Computed values

| Crystal | System | Theory | Remark | Result |
|---|---|---|---|---|
| oxygen vacancy (V_O) close to the interface between amorphous La$_{2}$O$_{3}$ and amorphous SiO$_{2}$ | a-La$_{2}$O$_{3}$, 1.5 Å from interface 2, 4-La-bonded site, E$_{F}$ at a-La$_{2}$O$_{3}$ VBM, chemical potential from the O$_{2}$ molecule | HSE06 hybrid DFT | one site in one model; the defect moves or rebonds away from this site; not converged with the cell's size; not checked against measurements | formation energy of the -1 charge state 10.06 eV |
| O vacancy with 2 added H atoms near the monoclinic HfO$_{2}$(001)/amorphous SiO$_{2}$ interface | d$_{int}$ = 2.0 Å (in a-SiO$_{2}$, from interface #1) | r2SCAN meta-GGA | one site in one model; a nearby site is lower; a lower state of another sort isn't counted; not checked against measurements | total detachment energy of 2 H to free atoms at unchanged charge state 0 5.14 eV; binding energy (positive if bound) relative to 2 free H atoms (Fermi level at the CBM of monoclinic HfO2) 5.14 eV |